Calculated properties

When rhombohedral Fe6GeO8 (#148) (start: HSE06) is calculated with spin-polarised G₀W₀@HSE06, the HSE06+G0W0 offset of the lowest empty d level above the conduction band minimum is 1.04 eV. When triclinic copper cadmium oxide CuCd4O5 (#2) (start: HSE06) is calculated with spin-polarised G₀W₀@HSE06, the HSE06+G0W0 offset of the lowest empty d level above the conduction band minimum is 2.03 eV. When hexagonal mercury nickel oxide HgNi3O4 (#194) is calculated with spin-polarised G₀W₀@HSE06, the HSE06+G0W0 offset of the lowest empty d level above the conduction band minimum is 3.66 eV. When trigonal zinc gallium molybdenum oxide Zn2GaMoO5 (#156) is calculated with spin-polarised G₀W₀@HSE06, the HSE06+G0W0 offset of the lowest empty d level above the conduction band minimum is 2.13 eV. When tetragonal VSbO4 (#109) (start: HSE06) is calculated with spin-polarised G₀W₀@HSE06, the HSE06+G0W0 offset of the lowest empty d level above the conduction band minimum is 1.14 eV.